{"formula": "rutile SnO2", "case": "N replacing O adjacent to N replacing O (N_O–N_O), charge +1, spin 1/2, about C1 symmetry, nucleus: Sn with 4 O at 1.96 to 2.08 Å and 2 N at 2.09 to 2.14 Å, 2.09 Å from the atom with the most spin", "xc": "HSE06", "remark": "this charge is never the stable one; the isotropic part lacks core polarization", "Fermi contact term of the ¹¹⁹Sn hyperfine interaction [MHz]": 336, "anisotropic ¹¹⁹Sn hyperfine coupling constant b (A∥ = a + 2b) [MHz]": -14.4}
{"formula": "GeSe2 glass", "case": "reaction Se-Se + HCl → Se-Cl + H-Se of one molecule with one Se-Se bond, at one 2.44 Å bond picked as typical, with the attacked Se bonded to 1 Ge and 1 Se, and the leaving Se to 1 Ge and 1 Se at an angle of 93° to the bond", "xc": "r²SCAN on r²SCAN+rVV10 geometries", "remark": "the same calculation in r2SCAN+rVV10 missed its lab check on reaction energies; a learned potential made the glass", "energy of reaction from the separated gas molecule and glass, negative when energetically favored [eV]": 0.91}